First-principles data

crystal  functional  hole barrier from the film into the substrate [eV]  electron barrier from the substrate into the film [eV]
cubic MgSe2(100) on top of cubic Si(111)  r2SCAN+rVV10 with HSE06 band edges  -1.32  0.23